Formula	Space group	Theory	Result
Mg-Ga compound MgGa3	#25	r²SCAN	electrons per atom (filled shells, Ga 4s) 1.3; band centre from the Fermi level (filled shells, Ga 4s) -5.53 eV; electrons per atom (filled shells, Ga 4p) 2.1; band centre from the Fermi level (filled shells, Ga 4p) -3.88 eV
potassium strontium indium arsenide K2SrInAs2	#26	r2SCAN+rVV10	electrons per atom (filled shells, K 3p) 6.0; band centre from the Fermi level (filled shells, K 3p) -15.68 eV; electrons per atom (filled shells, In 5s) 1.3; band centre from the Fermi level (filled shells, In 5s) -5.75 eV; electrons per atom (filled shells, In 5p) 2.0; electrons per atom (filled shells, As 4s) 1.7
thallium zinc neptunium oxide Tl2ZnNp3O12	#2	r2SCAN+U	electrons per atom (filled shells, Tl 6s) 1.9; band centre from the valence band top (filled shells, Tl 6s) -3.17 eV; electrons per atom (filled shells, Tl 6p) 0.4; band centre from the valence band top (filled shells, Tl 6p) -2.72 eV; electrons per atom (filled shells, Zn 3d) 9.9; band centre from the valence band top (filled shells, Zn 3d) -4.59 eV
Sr-Ir-Au-Ga compound SrIrAuGa2	#129	r²SCAN	electrons per atom (filled shells, Ga 4p) 2.3; band centre from the Fermi level (filled shells, Ga 4p) -3.22 eV
titanium niobium germanide Ti3Nb2Ge4	#62	r²SCAN	electrons per atom (filled shells, Ge 4p) 3.0; band centre from the Fermi level (filled shells, Ge 4p) -3.58 eV
KCu2AsBr6	R-3	r2SCAN+rVV10	electrons per atom (filled shells, As 4p) 2.4; electrons per atom (filled shells, Br 4p) 5.4; band centre from the valence band top (filled shells, Br 4p) -3.08 eV
rubidium terbium holmium oxide Rb3TbHo2O6	#12	r²SCAN	electrons per atom (filled shells, Rb 4p) 5.9; band centre from the valence band top (filled shells, Rb 4p) -9.99 eV; electrons per atom (filled shells, Tb 5d) 1.3; band centre from the valence band top (filled shells, Tb 5d) -1.62 eV; electrons per atom (filled shells, Ho 5d) 1.3; band centre from the valence band top (filled shells, Ho 5d) -1.61 eV
Sc-Mn-Ga compound ScMnGa	#194	r²SCAN	electrons per atom (filled shells, Sc 3d) 1.9; band centre from the Fermi level (filled shells, Sc 3d) -1.68 eV; electrons per atom (filled shells, Mn 3d) 5.5; band centre from the Fermi level (filled shells, Mn 3d) -3.10 eV; electrons per atom (filled shells, Ga 4s) 1.3; band centre from the Fermi level (filled shells, Ga 4s) -6.65 eV
La-Mn-Pd-Sn compound La2MnPd3Sn4	#115	r²SCAN	electrons per atom (filled shells, La 5d) 2.1; band centre from the Fermi level (filled shells, La 5d) -2.14 eV; electrons per atom (filled shells, La 4f) 0.2; band centre from the Fermi level (filled shells, La 4f) -1.53 eV; electrons per atom (filled shells, Mn 3d) 5.4; band centre from the Fermi level (filled shells, Mn 3d) -3.37 eV
lanthanum chromium nitride La2CrN3	#71	r²SCAN	electrons per atom (filled shells, La 5d) 1.5; band centre from the Fermi level (filled shells, La 5d) -2.30 eV; electrons per atom (filled shells, La 4f) 0.2; band centre from the Fermi level (filled shells, La 4f) -1.59 eV; electrons per atom (filled shells, Cr 3d) 4.4; band centre from the Fermi level (filled shells, Cr 3d) -2.52 eV
Eu2H2ICl	P4mm	r²SCAN	electrons per atom (filled shells, I 5p) 5.2; band centre from the valence band top (filled shells, I 5p) -4.27 eV; electrons per atom (filled shells, Cl 3p) 5.4; band centre from the valence band top (filled shells, Cl 3p) -5.54 eV
ZrV6Ge6	P6/mmm	r²SCAN	electrons per atom (filled shells, Zr 4d) 3.1; band centre from the Fermi level (filled shells, Zr 4d) -2.45 eV; electrons per atom (filled shells, V 3d) 4.0; band centre from the Fermi level (filled shells, V 3d) -1.96 eV; electrons per atom (filled shells, Ge 4s) 1.4; band centre from the Fermi level (filled shells, Ge 4s) -9.08 eV
La-Au-Al compound LaAu2Al	#62	r²SCAN	electrons per atom (filled shells, Al 3p) 2.4; band centre from the Fermi level (filled shells, Al 3p) -3.03 eV
potassium rhenium fluoride K2ReF6	#164	r²SCAN	electrons per atom (filled shells, K 3p) 6.0; band centre from the valence band top (filled shells, K 3p) -12.74 eV; electrons per atom (filled shells, Re 5d) 4.4; band centre from the valence band top (filled shells, Re 5d) -3.47 eV; electrons per atom (filled shells, F 2p) 5.6; band centre from the valence band top (filled shells, F 2p) -5.03 eV
CuFeF6	R-3	r2SCAN+U	electrons per atom (filled shells, Cu 3d) 8.7; band centre from the valence band top (filled shells, Cu 3d) -4.72 eV; electrons per atom (filled shells, Fe 3d) 5.5; band centre from the valence band top (filled shells, Fe 3d) -4.98 eV; electrons per atom (filled shells, F 2p) 5.6; band centre from the valence band top (filled shells, F 2p) -2.09 eV
Rb2TlZn2F7	I4/mmm	r²SCAN	electrons per atom (filled shells, Rb 4p) 6.0; band centre from the valence band top (filled shells, Rb 4p) -8.57 eV; electrons per atom (filled shells, Tl 6s) 1.9; band centre from the valence band top (filled shells, Tl 6s) -1.77 eV; electrons per atom (filled shells, Tl 6p) 0.5; band centre from the valence band top (filled shells, Tl 6p) -3.40 eV
RhIr3Al4	I4/mmm	r²SCAN	electrons per atom (filled shells, Rh 4d) 8.5; band centre from the Fermi level (filled shells, Rh 4d) -3.81 eV; electrons per atom (filled shells, Ir 5d) 8.2; band centre from the Fermi level (filled shells, Ir 5d) -4.11 eV; electrons per atom (filled shells, Al 3p) 2.1; band centre from the Fermi level (filled shells, Al 3p) -5.53 eV
In-Ga-Bi compound In5Ga5Bi	#187	r²SCAN	electrons per atom (filled shells, In 5s) 1.4; band centre from the Fermi level (filled shells, In 5s) -4.32 eV; electrons per atom (filled shells, In 5p) 1.5; electrons per atom (filled shells, Ga 4s) 1.2; band centre from the Fermi level (filled shells, Ga 4s) -5.74 eV; electrons per atom (filled shells, Ga 4p) 2.0
TlBi2InO6	R3	r²SCAN	electrons per atom (filled shells, Tl 6s) 0.8; band centre from the valence band top (filled shells, Tl 6s) -5.57 eV; electrons per atom (filled shells, Tl 6p) 0.8; band centre from the valence band top (filled shells, Tl 6p) -3.21 eV; electrons per atom (filled shells, Bi 6s) 1.7; band centre from the valence band top (filled shells, Bi 6s) -8.05 eV
Pr-Rh-Sn compound PrRhSn	#189	r²SCAN	electrons per atom (filled shells, Sn 5p) 2.7; band centre from the Fermi level (filled shells, Sn 5p) -2.63 eV
V-Rh-Zn compound VRh2Zn	#225	r²SCAN	electrons per atom (filled shells, V 3d) 3.8; band centre from the Fermi level (filled shells, V 3d) -2.64 eV; electrons per atom (filled shells, Rh 4d) 8.4; band centre from the Fermi level (filled shells, Rh 4d) -3.25 eV; electrons per atom (filled shells, Zn 3d) 10; band centre from the Fermi level (filled shells, Zn 3d) -7.45 eV
lanthanum tantalum oxide LaTa3O9	#62	r²SCAN	electrons per atom (filled shells, La 5d) 1.0; band centre from the valence band top (filled shells, La 5d) -3.06 eV; electrons per atom (filled shells, La 4f) 0.2; band centre from the valence band top (filled shells, La 4f) -2.04 eV; electrons per atom (filled shells, Ta 5d) 2.3; band centre from the valence band top (filled shells, Ta 5d) -3.98 eV
C14H10ClN3O4	P-1	r2SCAN+rVV10	electrons per atom (filled shells, N 2p) 3.1; band centre from the valence band top (filled shells, N 2p) -6.85 eV; electrons per atom (filled shells, Cl 3p) 5.1; band centre from the valence band top (filled shells, Cl 3p) -3.23 eV
BaCu(CO3)F2	#57	r²SCAN	electrons per atom (filled shells, O 2p) 4.8; band centre from the valence band top (filled shells, O 2p) -4.48 eV; electrons per atom (filled shells, F 2p) 5.8; band centre from the valence band top (filled shells, F 2p) -4.06 eV
silver gold vanadium sulfide Ag2AuV3S6	#189	r²SCAN	electrons per atom (filled shells, S 3p) 4.6; band centre from the Fermi level (filled shells, S 3p) -4.32 eV
terbium nickel phosphide TbNi2P2	#139	r²SCAN	electrons per atom (filled shells, Tb 5d) 2.4; band centre from the Fermi level (filled shells, Tb 5d) -3.82 eV; electrons per atom (filled shells, Ni 3d) 8.9; band centre from the Fermi level (filled shells, Ni 3d) -2.52 eV; electrons per atom (filled shells, P 3p) 3.7; band centre from the Fermi level (filled shells, P 3p) -5.32 eV
scandium hafnium germanide Sc5Hf5Ge6	#38	r²SCAN	electrons per atom (filled shells, Ge 4p) 3.2; band centre from the Fermi level (filled shells, Ge 4p) -2.96 eV
palladium bismuth antimonide Pd3BiSb2	#63	r²SCAN	electrons per atom (filled shells, Sb 5s) 1.7; band centre from the Fermi level (filled shells, Sb 5s) -9.63 eV; electrons per atom (filled shells, Sb 5p) 3.2; band centre from the Fermi level (filled shells, Sb 5p) -3.58 eV
Ca-La-In compound CaLaIn	#156	r²SCAN	electrons per atom (filled shells, In 5p) 2.8; band centre from the Fermi level (filled shells, In 5p) -1.09 eV
Nb-Co-Rh compound NbCoRh	#46	r²SCAN	electrons per atom (filled shells, Nb 4d) 4.2; band centre from the Fermi level (filled shells, Nb 4d) -2.79 eV; electrons per atom (filled shells, Co 3d) 7.7; band centre from the Fermi level (filled shells, Co 3d) -2.52 eV; electrons per atom (filled shells, Rh 4d) 8.2; band centre from the Fermi level (filled shells, Rh 4d) -2.88 eV
Ni-Pt-In compound NiPtIn4	#123	r²SCAN	electrons per atom (filled shells, Ni 3d) 8.9; band centre from the Fermi level (filled shells, Ni 3d) -1.72 eV; electrons per atom (filled shells, Pt 5d) 9.0; band centre from the Fermi level (filled shells, Pt 5d) -3.48 eV; electrons per atom (filled shells, In 5s) 1.1; band centre from the Fermi level (filled shells, In 5s) -5.84 eV
Ca2Fe2Ni15	R-3m	r²SCAN	electrons per atom (filled shells, Fe 3d) 6.6; band centre from the Fermi level (filled shells, Fe 3d) -3.32 eV; electrons per atom (filled shells, Ni 3d) 8.9; band centre from the Fermi level (filled shells, Ni 3d) -2.14 eV